First-principles data

Crystal & Symmetry & Case & Method & Remark & Ionization potential [eV] & expt. \\
\hline
ordered Ge$_{0.25}$Si$_{0.75}$(001) & C2/m, #12 & d$_{slab}$ = 20.0 Å, hydrogen termination & DFT (PBE) & - & 4.6 & - \\
galena (PbS) & Fm-3m, #225 & (001) surface plane, film 14.7 angstroms in thickness & HSE06@PBE & - & 4.5 & PbS (Fm-3m): ionisation energy 5 eV (photoemission threshold) \\
Sn$_{2}$Ge$_{2}$P$_{2}$IBr & - & 2D sheet & DFT (PBE) & doubtful & 5.2 & - \\
Pb$_{2}$SnSe$_{2}$Te(100) & Imm2, #44 & film 8.7 angstroms in thickness & hybrid DFT (HSE06) & - & 4.8 & - \\